Simulation summary

r2SCAN+rVV10 shifted to the HSE06 gap run on C6H6CdCl2N4 [No. 14] finished: refractive index at 589 nm (at 23° from c) = 1.63, refractive index at 589 nm (along b) = 1.87, refractive index at 589 nm (at 30° from a) = 2.12
r2SCAN+U shifted to the HSE06 gap run on KMo2O14P4 [No. 2] finished: refractive index at 589 nm (at 38° from b) = 1.71, refractive index at 589 nm (at 24° from a) = 1.75, refractive index at 589 nm (at 25° from c) = 1.78
r2SCAN+U shifted to the HSE06 gap run on BaCrO8P2 [No. 12] finished: refractive index at 589 nm (at 33° from a) = 1.84, refractive index at 589 nm (at 39° from c) = 2.08, refractive index at 589 nm (along b) = 2.16
r2SCAN shifted to the HSE06 gap run on CaO9Ru2Sr3 [No. 14] finished: refractive index at 589 nm (along b) = 2.54, refractive index at 589 nm (nearly perpendicular to the ab plane) = 2.54, refractive index at 589 nm (at 8° from a) = 2.57
r2SCAN shifted to the HSE06 gap run on BrPr3S8Si2 [No. 15] finished: refractive index at 589 nm (at 10° from a) = 2.46, refractive index at 589 nm (along b) = 2.46, refractive index at 589 nm (nearly perpendicular to the ab plane) = 2.49
r2SCAN+rVV10 shifted to the HSE06 gap run on As2BaNa3 [No. 71] finished: refractive index at 589 nm (along a) = 3.25, refractive index at 589 nm (along b) = 3.68, refractive index at 589 nm (along c) = 3.01
r2SCAN+rVV10 shifted to the HSE06 gap run on BiCl6Tl3 [No. 84] finished: refractive index at 589 nm (across c) = 2.27, refractive index at 589 nm (along c) = 2.23
r2SCAN+rVV10 shifted to the HSE06 gap run on AsBa6Bi2P [No. 14] finished: refractive index at 589 nm (at 4° from a) = 3.80, refractive index at 589 nm (nearly perpendicular to the ab plane) = 4.00, refractive index at 589 nm (along b) = 4.15
r2SCAN+U shifted to the HSE06 gap run on LiCrCl4 [Imma] finished: refractive index at 589 nm (along a) = 1.93, refractive index at 589 nm (along b) = 1.84, refractive index at 589 nm (along c) = 1.95
r2SCAN+rVV10 shifted to the HSE06 gap run on C16H14Cl2N4OZn [P-1] finished: refractive index at 589 nm (at 22° from b) = 1.74, refractive index at 589 nm (at 10° from c) = 1.78, refractive index at 589 nm (at 39° from a) = 1.82
r2SCAN shifted to the HSE06 gap run on MgO9Sr3V2 [No. 164] finished: refractive index at 589 nm (across c) = 2.55, refractive index at 589 nm (along c) = 2.44
r2SCAN shifted to the HSE06 gap run on strontium zinc niobate (Sr3ZnNb2O9) [No. 164] finished: refractive index at 589 nm (across c) = 2.13, refractive index at 589 nm (along c) = 2.11
r2SCAN+U+rVV10 shifted to the HSE06 gap run on Ag2Br8CsMo [No. 2] finished: refractive index at 589 nm (at 37° from c) = 2.04, refractive index at 589 nm (at 22° from a) = 1.92, refractive index at 589 nm (at 42° from b) = 2.39
r2SCAN+rVV10 shifted to the HSE06 gap run on Se6UZr2 [No. 162] finished: refractive index at 589 nm (across c) = 3.93, refractive index at 589 nm (along c) = 2.69
r2SCAN shifted to the HSE06 gap run on NaNiPaSe3 [No. 63] finished: refractive index at 589 nm (along a) = 3.71, refractive index at 589 nm (along b) = 2.87, refractive index at 589 nm (along c) = 4.27
r2SCAN shifted to the HSE06 gap run on Rb2KF6 [Pm] finished: refractive index at 589 nm (along a) = 1.35, refractive index at 589 nm (along b) = 1.35, refractive index at 589 nm (perpendicular to the ab plane) = 1.98
r2SCAN shifted to the HSE06 gap run on AlNbO4 [C2/m] finished: refractive index at 589 nm (along b) = 1.96, refractive index at 589 nm (at 4° from a) = 2.04, refractive index at 589 nm (nearly perpendicular to the ab plane) = 2.07
r2SCAN+U shifted to the HSE06 gap run on O12P4V [No. 4] finished: refractive index at 589 nm (along b) = 1.62, refractive index at 589 nm (at 19° from a) = 1.63, refractive index at 589 nm (at 30° from c) = 1.78
r2SCAN+rVV10 shifted to the HSE06 gap run on C10H15ClCuN2O2S [No. 2] finished: refractive index at 589 nm (at 18° from a) = 1.58, refractive index at 589 nm (at 35° from b) = 1.81, refractive index at 589 nm (at 44° from c) = 1.88
r2SCAN+rVV10 shifted to the HSE06 gap run on Cl2S5Sb4 [No. 62] finished: refractive index at 589 nm (along a) = 2.83, refractive index at 589 nm (along b) = 3.08, refractive index at 589 nm (along c) = 2.79
r2SCAN+rVV10 shifted to the HSE06 gap run on CsRbH2Cl4 [I422] finished: refractive index at 589 nm (across c) = 1.66, refractive index at 589 nm (along c) = 1.57
r2SCAN+U shifted to the HSE06 gap run on CrLi4O12W3 [No. 1] finished: refractive index at 589 nm (at 32° from b) = 2.11, refractive index at 589 nm (at 31° from a) = 2.22, refractive index at 589 nm (along c) = 2.57
r2SCAN+rVV10 shifted to the HSE06 gap run on Cs2CdBr4 [P21/c] finished: refractive index at 589 nm (at 6° from a) = 1.76, refractive index at 589 nm (nearly perpendicular to the ab plane) = 1.76, refractive index at 589 nm (along b) = 1.79
r2SCAN shifted to the HSE06 gap run on CeN6Np2Sr3 [No. 12] finished: refractive index at 589 nm (nearly perpendicular to the ab plane) = 2.42, refractive index at 589 nm (at 34° from a) = 2.46, refractive index at 589 nm (at 33° from b) = 2.55
r2SCAN+rVV10 shifted to the HSE06 gap run on Ca3S7Sn2 [No. 173] finished: refractive index at 589 nm (across c) = 2.29, refractive index at 589 nm (along c) = 2.40
r2SCAN shifted to the HSE06 gap run on CuF6K2Pd [No. 139] finished: refractive index at 589 nm (across c) = 1.85, refractive index at 589 nm (along c) = 1.88
r2SCAN shifted to the HSE06 gap run on Sr6Al7O16F [I-42d] finished: refractive index at 589 nm (across c) = 1.62, refractive index at 589 nm (along c) = 1.61
r2SCAN shifted to the HSE06 gap run on CaCe2F4S2 [No. 139] finished: refractive index at 589 nm (across c) = 2.37, refractive index at 589 nm (along c) = 1.98
r2SCAN+rVV10 shifted to the HSE06 gap run on Na2Pb3PuSe6 [C2/m] finished: refractive index at 589 nm (at 48° from c) = 2.93, refractive index at 589 nm (along b) = 3.01, refractive index at 589 nm (at 29° from a) = 3.08
r2SCAN+U shifted to the HSE06 gap run on Fe9O10 [No. 2] finished: refractive index at 589 nm (at 29° from a) = 1.96, refractive index at 589 nm (at 34° from b) = 2.31, refractive index at 589 nm (at 48° from c) = 2.59
r2SCAN shifted to the HSE06 gap run on SrScPO [Pmc21] finished: refractive index at 589 nm (along a) = 2.89, refractive index at 589 nm (along b) = 2.46, refractive index at 589 nm (along c) = 2.47
r2SCAN shifted to the HSE06 gap run on Li2PuS4Sb [No. 10] finished: refractive index at 589 nm (perpendicular to the bc plane) = 2.83, refractive index at 589 nm (at 7° from c) = 3.10, refractive index at 589 nm (nearly perpendicular to the ac plane) = 3.13